Simulation summary

* vapor-phase Ga(OAc)$_3$ splitting into neutral Ga(OAc)$_2$ and OAc fragments: r²SCAN-D4//ωB97X-D3(BJ) (remark: not checked against measurements) bond strength (BDE, 0 K) 4.24 eV